DFT results

According to r²SCAN+rVV10, a free-standing (111) film of 5 cation layers cut from polar orthorhombic (Pca21) ZrO2 (polar axis c, with 1 HCl taken up on each face per 46 Å² cell) (remark: not checked against measurements; includes the effect of the field from its faces' net charge; it may have no barrier to the lower form; only metastable) has a surface excess stress per side of the slab, parallel to the 7.17 Å cell axis (negative if compressive) of 1.60 N/m, an excess stress per surface transverse to the 7.17 Å cell edge (positive values tensile) of 1.24 N/m and a magnitude of the excess shear force per unit length per face along the 7.17 Å cell edge of 0.34 N/m.